At the rev-vdW-DF2 level, CaZrSb (P4/nmm) shows a calculated band gap of 0.00 eV.
According to RS-DDH, Zn4BeSe3Te2 (Imm2, #44) (uniaxial strain ε = -1.5% along [010]) has a calculated band gap of 2.32 eV.
At the DFT (r2SCAN) level, layered CoLiO2 (R-3m, #166) shows a calculated band gap of 1.90 eV.
At the hybrid DFT (HSE06) level, PbNiCoCd (F-43m, #216) (with the lattice vectors of CdRhNiPb) shows a calculated band gap of 0.00 eV.